Calculated properties

LDA gives Ti₃CN₂ [P3̄m1, #164] a ΔEf of -1.78 eV/atom.
r²SCAN+D4 predicts that KBaSF [P4/nmm, #129] has a ΔEf of -2.57 eV/atom.